Simulation summary

Task: estimate the MACE-MPA-0 (machine-learned potential) result for Sn2GeSiO8 (#65).
Answer: ΔEf -1.97 eV atom⁻¹

Task: estimate the PET-OMAD-S (machine-learned potential) result for InGaPAs (P3m1) (+0.75% uniaxial strain along [0001]).
Answer: cell volume per atom 24.2 A^3/atom